First-principles data

one Ta atom on free-standing monolayer 1H-MoS2 with O in place of one S of the upper face by HSE06+rVV10 on r2SCAN+rVV10 geometries (remark: not checked against measurements; a lower state that displaces an atom of the sheet isn't counted) → energy barrier for passing through the monolayer from its lowest-energy site 2.99 eV
Pca2₁ HfO$_{2}$ with Y on 12.5% and Ta on 12.5% of the cation sites, fully relaxed, single Hf$_{24}$Y$_{4}$Ta$_{4}$O$_{64}$ SQS by LDA (remark: not checked against measurements) → B$_{H}$ 226 GPa, G$_{H}$ 113 GPa